formula & symmetry & theory & mixing energy relative to Ti$_{6}$Ga$_{2}$Se and Ti$_{6}$In$_{2}$Se in the Fm-3m structure [meV atom⁻¹] \\
\hline
GaInSeTi$_{6}$ & F-43m, cubic & r2SCAN+SOC & 5.817 \\